ZrTiSi4 (space group F222), W substituting for Ti, 25% W / GGA-PBEsol / density of states within about 0.4 eV of the Fermi energy: 0.279 states/eV per atom
FeSc2O3S (space group No. 187), phosphorus at the sulfur position, 1 in 4 / GGA-PBEsol / density of states within about 0.4 eV of the Fermi energy: 0.360 states/eV per atom / spin polarization near EF: -58.50 % / net spin magnetization integrated over the cell: 15.29 Bohr magnetons / largest on-site spin moment: 3.430 Bohr magnetons
Al2NbScSb2 (space group No. 22) / GGA-PBEsol / density of states within about 0.4 eV of the Fermi energy: 0.481 states/eV per atom
Si6C5Ge (space group Cm), As substituting for C (site 3 of 5), 1 in 15 / GFN1-xTB (tight binding) / density of states within about 0.4 eV of the Fermi energy: 0.143 states/eV per atom